DFT results

Crystal	Space group	Functional	Bulk modulus K [GPa]
Ir2LiGe2	No. 139	MACE-MPA-0 (machine-learned potential)	105
Al8La3Ca	No. 156	PET-MAD-S 1.6 (machine-learned potential)	55
Hg2Au2Ba3As4	No. 164	PBEsol	56
Cd2Be2S3Se	Amm2	PBEsol	73
SnCsCl2Br	No. 8	PET-MAD-S 1.6 (machine-learned potential)	13
IrPd3Cu4	P4/mmm	MACE-MPA-0 (machine-learned potential)	149
BiPt4Dy4Sb3	No. 215	PET-OMat-S (machine-learned potential)	99
Zr4CO3	No. 10	PBEsol	223